Boltzmann equation in r2SCAN gives K2N2Si (space group Ibam) (temperature: 300) an average lattice thermal conductivity at 300 K (r2SCAN) of 6.91 W m⁻¹ K⁻¹, a κ_lat along the lowest-conductivity axis (T = 300 K, BTE, r²SCAN) of 1.24 W m⁻¹ K⁻¹, a κ_L,max/κ_L,min at 300 K (r2SCAN, BTE) of 14.48, a ⟨Γ/ω⟩ (phonon BTE, r2SCAN, 300 K) of 3.30 % and a fraction of the phonon thermal conductivity carried by interband tunneling at 300 K (r2SCAN BTE) of 4.43 %.